Computed values

## Y3RuI3 (P21/m)
r2SCAN+rVV10 results
nearest neighbours (Y–Ru): 2.70 Å
nearest neighbours (Y–I): 3.11 Å

## ReRbH₂Cl₈ (P-1, No. 2)
r2SCAN+rVV10 results
nearest neighbours (H–Cl): 1.30 Å
nearest neighbours (Re–Cl): 2.30 Å
nearest neighbours (Rb–Cl): 3.27 Å

## InMgLa₁₄ (P4/mmm, No. 123)
r2SCAN results
nearest neighbours (La–In): 3.63 Å
nearest neighbours (La–La): 3.64 Å
nearest neighbours (La–Mg): 3.65 Å

## Ba3(BO3)As (P63/mmc)
r2SCAN results
nearest neighbours (B–O): 1.39 Å
nearest neighbours (Ba–O): 2.74 Å
nearest neighbours (Ba–As): 3.48 Å